First-principles data

P3121 GeO2(10-11) on Fd-3m C(110) | r2SCAN+rVV10 with HSE06 band edges (remark: this method missed its lab check) | valence-band offset (film minus the substrate): -2.54 eV | conduction-band offset (film minus the substrate): -2.41 eV
P3121 AlPO4(0001) on R3m MoS2(0001) | r2SCAN+rVV10 with HSE06 band edges | valence-band offset (film minus the substrate): -2.84 eV | conduction-band offset (film minus the substrate): 3.59 eV
P3121 GeO2(10-10) on Pnma BaBr2(001) | r2SCAN+rVV10 with HSE06 band edges | valence-band offset (film minus the substrate): -2.18 eV | conduction-band offset (film minus the substrate): -1.94 eV
SrO(100) deposited on AlN(11-20) | r2SCAN+rVV10 with HSE06 band edges | valence-band offset (film minus the substrate): -2.30 eV | conduction-band offset (film minus the substrate): -3.17 eV
Ba3P2O8(0001) deposited on InSb(111)A | r2SCAN+rVV10 with HSE06 band edges | valence-band offset (film minus the substrate): -2.61 eV | conduction-band offset (film minus the substrate): 4.38 eV
Bi2Te3(0001) deposited on trigonal La2O3(0001) | r2SCAN+rVV10 with HSE06 band edges | valence-band offset (film minus the substrate): 1.05 eV | conduction-band offset (film minus the substrate): -4.14 eV
AlInP2(001) [zincblende (100)] deposited on AlAs(100), lattice match 2 | r2SCAN+rVV10 (remark: not checked against measurements) | valence-band offset (film minus the substrate): -0.08 eV
LaSeF(0001) deposited on SrSiO3(10-1) | r2SCAN+rVV10 with HSE06 band edges | valence-band offset (film minus the substrate): 2.10 eV | conduction-band offset (film minus the substrate): -1.91 eV